First-principles data

Compound & Symmetry & Theory & Result \\
\hline
Nb1 Pt2 Rh4 & No. 1 & r2SCAN & number of electrons in occupied 4d states per Nb atom 4.0; barycentre of the filled part of the Nb 4d band referenced to the Fermi energy -3.33 eV; number of electrons in occupied 4d states per Rh atom 8.2; barycentre of the filled part of the Rh 4d band referenced to the Fermi energy -2.90 eV; number of electrons in occupied 5d states per Pt atom 8.9; barycentre of the filled part of the Pt 5d band referenced to the Fermi energy -3.89 eV \\
Fe2 Nb3 & No. 123 & r2SCAN & number of electrons in occupied 4d states per Nb atom 4.3; barycentre of the filled part of the Nb 4d band referenced to the Fermi energy -2.29 eV; number of electrons in occupied 3d states per Fe atom 6.8; barycentre of the filled part of the Fe 3d band referenced to the Fermi energy -2.26 eV \\
F5 Sb1 V1 & No. 15 & r2SCAN+U & number of electrons in occupied 2p states per F atom 5.6; band center ε_2p − E_VBM of occupied F states -6.70 eV \\
Co2 Fe3 O24 P6 W1 & No. 146 & r2SCAN+U & number of electrons in occupied 3d states per Co atom 7.1; band center ε_3d − E_VBM of occupied Co states -3.40 eV; number of electrons in occupied 3d states per Fe atom 5.6; band center ε_3d − E_VBM of occupied Fe states -6.50 eV; number of electrons in occupied 5d states per W atom 3.3; band center ε_5d − E_VBM of occupied W states -5.21 eV \\
In5 Zn1 Zr2 & No. 55 & r2SCAN & number of electrons in occupied 5p states per In atom 2.2; barycentre of the filled part of the In 5p band referenced to the Fermi energy -3.91 eV \\
Br2 N3 S2 V1 & No. 2 & r2SCAN+rVV10 & number of electrons in occupied 3d states per V atom 3.3; band center ε_3d − E_VBM of occupied V states -3.04 eV; number of electrons in occupied 2p states per N atom 3.7; band center ε_2p − E_VBM of occupied N states -4.31 eV; number of electrons in occupied 3p states per S atom 2.8; band center ε_3p − E_VBM of occupied S states -4.93 eV \\
Sc2PtSb & Amm2 & r2SCAN & number of electrons in occupied 5p states per Sb atom 4.0; barycentre of the filled part of the Sb 5p band referenced to the Fermi energy -3.60 eV \\
F7 Os1 Pb1 & No. 2 & r2SCAN+rVV10 & number of electrons in occupied 2p states per F atom 5.5; band center ε_2p − E_VBM of occupied F states -3.85 eV \\
B1 Ir2 Mg1 Rh1 & No. 123 & r2SCAN & number of electrons in occupied 4d states per Rh atom 8.3; barycentre of the filled part of the Rh 4d band referenced to the Fermi energy -2.75 eV; number of electrons in occupied 5d states per Ir atom 8.0; barycentre of the filled part of the Ir 5d band referenced to the Fermi energy -2.93 eV; number of electrons in occupied 2p states per B atom 2.6; barycentre of the filled part of the B 2p band referenced to the Fermi energy -5.19 eV \\
Ba2 Ge1 Si1 & No. 38 & r2SCAN & number of electrons in occupied 5p states per Ba atom 6.0; barycentre of the filled part of the Ba 5p band referenced to the Fermi energy -14.19 eV; number of electrons in occupied 4s states per Ge atom 1.6; barycentre of the filled part of the Ge 4s band referenced to the Fermi energy -8.33 eV; number of electrons in occupied 4p states per Ge atom 3.6; barycentre of the filled part of the Ge 4p band referenced to the Fermi energy -2.33 eV \\
Cs2TiI5Br & I4mm & r2SCAN+rVV10 & number of electrons in occupied 5p states per Cs atom 6.0; band center ε_5p − E_VBM of occupied Cs states -7.52 eV; number of electrons in occupied 3d states per Ti atom 2.6; band center ε_3d − E_VBM of occupied Ti states -2.51 eV; number of electrons in occupied 5p states per I atom 5.4; band center ε_5p − E_VBM of occupied I states -1.60 eV \\
Fe2 La1 Mg1 O6 & No. 1 & r2SCAN+U & number of electrons in occupied 2p states per O atom 5.0; band center ε_2p − E_VBM of occupied O states -2.79 eV \\
C10H20MoN2O2 & No. 2 & r2SCAN+rVV10 & number of electrons in occupied 2p states per C atom 2.8; band center ε_2p − E_VBM of occupied C states -6.55 eV; number of electrons in occupied 2p states per O atom 4.7; band center ε_2p − E_VBM of occupied O states -5.71 eV \\
ZrCoRuSn & F-43m & r2SCAN & number of electrons in occupied 5s states per Sn atom 1.3; barycentre of the filled part of the Sn 5s band referenced to the Fermi energy -8.72 eV; number of electrons in occupied 5p states per Sn atom 2.9; barycentre of the filled part of the Sn 5p band referenced to the Fermi energy -3.89 eV \\
Al1 Fr2 O12 Te3 & No. 166 & r2SCAN & number of electrons in occupied 3p states per Al atom 0.7; barycentre of the filled part of the Al 3p band referenced to the Fermi energy -4.34 eV; number of electrons in occupied 5s states per Te atom 0.7; barycentre of the filled part of the Te 5s band referenced to the Fermi energy -9.94 eV; number of electrons in occupied 5p states per Te atom 1.3; barycentre of the filled part of the Te 5p band referenced to the Fermi energy -5.77 eV \\
Cu1 Gd1 Pb1 Se3 & No. 63 & r2SCAN+rVV10 & number of electrons in occupied 6s states per Pb atom 2.0; band center ε_6s − E_VBM of occupied Pb states -7.67 eV; number of electrons in occupied 6p states per Pb atom 1.5; number of electrons in occupied 5d states per Gd atom 2.0; number of electrons in occupied 4f states per Gd atom 7.1; band center ε_4f − E_VBM of occupied Gd states -4.90 eV \\
Ca2 Cu3 Ga5 & No. 115 & r2SCAN & number of electrons in occupied 3d states per Cu atom 9.8; barycentre of the filled part of the Cu 3d band referenced to the Fermi energy -3.25 eV; number of electrons in occupied 4s states per Ga atom 1.2; barycentre of the filled part of the Ga 4s band referenced to the Fermi energy -6.39 eV; number of electrons in occupied 4p states per Ga atom 2.5; barycentre of the filled part of the Ga 4p band referenced to the Fermi energy -3.18 eV \\
Cr2 Li4 O10 Si3 & No. 15 & r2SCAN+U & number of electrons in occupied 3d states per Cr atom 4.4; band center ε_3d − E_VBM of occupied Cr states -1.53 eV; number of electrons in occupied 3p states per Si atom 0.9; band center ε_3p − E_VBM of occupied Si states -6.68 eV; number of electrons in occupied 2p states per O atom 5.2; band center ε_2p − E_VBM of occupied O states -5.09 eV \\
Ge1 Ir2 Sn1 Ta2 & No. 6 & r2SCAN & number of electrons in occupied 5d states per Ta atom 3.8; band center ε_5d − E_VBM of occupied Ta states -2.29 eV; number of electrons in occupied 5d states per Ir atom 7.9; band center ε_5d − E_VBM of occupied Ir states -3.22 eV; number of electrons in occupied 5s states per Sn atom 1.3; band center ε_5s − E_VBM of occupied Sn states -7.97 eV \\
C11H9N5O & P21 & r2SCAN+rVV10 & number of electrons in occupied 2p states per C atom 2.6; band center ε_2p − E_VBM of occupied C states -5.33 eV; number of electrons in occupied 1s states per H atom 0.7; band center ε_1s − E_VBM of occupied H states -6.27 eV; number of electrons in occupied 2p states per O atom 4.7; band center ε_2p − E_VBM of occupied O states -3.21 eV \\
In2 Rh2 Zn1 & No. 71 & r2SCAN & number of electrons in occupied 5p states per In atom 2.1; barycentre of the filled part of the In 5p band referenced to the Fermi energy -3.55 eV \\
Cu3 K2 Rb1 Sb2 & No. 166 & r2SCAN+rVV10 & number of electrons in occupied 4p states per Rb atom 6.0; band center ε_4p − E_VBM of occupied Rb states -11.82 eV; number of electrons in occupied 3p states per K atom 6.0; band center ε_3p − E_VBM of occupied K states -14.30 eV; number of electrons in occupied 3d states per Cu atom 9.8; band center ε_3d − E_VBM of occupied Cu states -1.82 eV \\
BiWO4 & Cmcm & r2SCAN+U & number of electrons in occupied 6s states per Bi atom 1.8; barycentre of the filled part of the Bi 6s band referenced to the Fermi energy -10.80 eV; number of electrons in occupied 6p states per Bi atom 1.3; barycentre of the filled part of the Bi 6p band referenced to the Fermi energy -6.13 eV; number of electrons in occupied 5d states per W atom 3.3; barycentre of the filled part of the W 5d band referenced to the Fermi energy -6.01 eV \\
Cr2 Ni1 O24 P6 Ti3 & No. 1 & r2SCAN+U & number of electrons in occupied 3d states per Ni atom 8.2; band center ε_3d − E_VBM of occupied Ni states -3.75 eV; number of electrons in occupied 3d states per Cr atom 4.3; band center ε_3d − E_VBM of occupied Cr states -1.99 eV; number of electrons in occupied 3d states per Ti atom 1.9; band center ε_3d − E_VBM of occupied Ti states -6.46 eV \\